Calculated properties

Task: estimate the PET-OMAD-S (machine-learned potential) result for wolframite-type ScNbO4 (space group P2/c).
Answer: isotropic shear modulus μ (Hill approximation) 60.74 GPa, aggregate Young's modulus Y (VRH) 162.4 GPa, νH 0.337, longitudinal sound speed in the polycrystalline material 7.130 km s⁻¹, transverse sound velocity vt of the polycrystalline aggregate 3.538 km s⁻¹ and Debye characteristic temperature from elastic data 523.5 K

Task: estimate the PET-OMat-S (machine-learned potential) result for strontium tin telluride (SrSn₂Te₃) (space group P3̄m1).
Answer: isotropic shear modulus μ (Hill approximation) 21.90 GPa, aggregate Young's modulus Y (VRH) 54.73 GPa, elastic modulus C11 62.89 GPa, elastic modulus C12 17.01 GPa, elastic modulus C13 28.00 GPa and elastic modulus C33 56.12 GPa

Task: estimate the MACE-MPA-0 (machine-learned potential) result for intermetallic BaMg₂Zn₂ (space group C2/m).
Answer: isotropic shear modulus μ (Hill approximation) 16.88 GPa, aggregate Young's modulus Y (VRH) 42.19 GPa, νH 0.250, longitudinal sound speed in the polycrystalline material 3.624 km s⁻¹, transverse sound velocity vt of the polycrystalline aggregate 2.093 km s⁻¹ and Debye characteristic temperature from elastic data 229.8 K

Task: estimate the DFT-PBEsol result for cristobalite-type BPO₄ (space group I4̄) (under an applied pressure of 8 GPa).
Answer: isotropic shear modulus μ (Hill approximation) 66.17 GPa, aggregate Young's modulus Y (VRH) 158.0 GPa, elastic modulus C11 170.0 GPa, elastic modulus C12 -14.03 GPa and elastic modulus C13 82.14 GPa

Task: estimate the PET-OMat-S (machine-learned potential) result for MgHfNiZn (space group F-43m).
Answer: isotropic shear modulus μ (Hill approximation) 46.11 GPa, aggregate Young's modulus Y (VRH) 120.6 GPa, elastic modulus C11 144.5 GPa, elastic modulus C12 84.77 GPa, elastic modulus C44 61.69 GPa and νH 0.308

Q: What does MACE-MPA-0 (machine-learned potential) give for strontium lead phosphide (SrPbP) (space group P4/nmm)?
A: The isotropic shear modulus μ (Hill approximation) is 15.19 GPa, the aggregate Young's modulus Y (VRH) is 39.19 GPa, the elastic modulus C11 is 66.28 GPa, the elastic modulus C12 is 33.68 GPa, the elastic modulus C13 is 17.91 GPa and the elastic modulus C33 is 33.46 GPa.

Task: estimate the PET-OMat-S (machine-learned potential) result for Al₂NP (space group R3m).
Answer: isotropic shear modulus μ (Hill approximation) 60.15 GPa, aggregate Young's modulus Y (VRH) 152.6 GPa, elastic modulus C11 183.1 GPa, elastic modulus C12 52.03 GPa, elastic modulus C13 69.38 GPa and elastic modulus C33 261.9 GPa

Task: estimate the PET-OMAD-S+D3(BJ) (machine-learned potential) result for ScAlSb₂S₆ (space group R3m) (remark: doubtful: the cell is unstable against strain in DFT).
Answer: isotropic shear modulus μ (Hill approximation) 22.52 GPa, aggregate Young's modulus Y (VRH) 58.60 GPa, elastic modulus C11 91.95 GPa, elastic modulus C12 49.24 GPa, elastic modulus C13 25.39 GPa and elastic modulus C33 69.77 GPa